DFT results

ScIn$_2$AlO$_6$ in No. 146, R3 order with 46% unlike pairs by SevenNet-l3i5+D3(BJ) (machine-learned potential) => energy relative to the R3 order with 42% unlike pairs 0.009 meV/atom